Calculated properties

Crystal; Space group; System; Method; Remark; Result
Zr2S3Se; P3m1; neutral vacancy on the S sublattice (site 1 of 3), 24-atom host supercell, chemical potentials taken from the elemental phases; PBE+D3(BJ); -; ΔEf 2.08 eV
BC2N; P222_1; -; DFT (PBE); doubtful: it includes the strain energy of another functional's geometry; formation energy per atom -0.15 eV/atom